amorphous InGaZnO4 cooled from the melt at 270 K/ps, O atom (neighbours Ga at 1.78 Å (which has 4 O), Zn at 1.89 Å (4 O), Zn at 1.96 Å (6 O); 3.32 Å from the defect) at an O vacancy (charge +2; the missing O was bonded to 1 Ga and 2 Zn; nearest metals Ga at 2.0 Å, Ga at 3.0 Å, Zn at 3.0 Å, Zn at 3.0 Å and Ga at 3.1 Å) by HSE06 ΔSCF on r²SCAN geometries (remark: not checked against measurements; a learned potential made the glass; includes a lasting rearrangement of the glass; without the cell's charged background, about 0.2 eV higher per unit of positive charge) -> O 1s core-level binding energy shift relative to the O average in the defect-free film 0.47 eV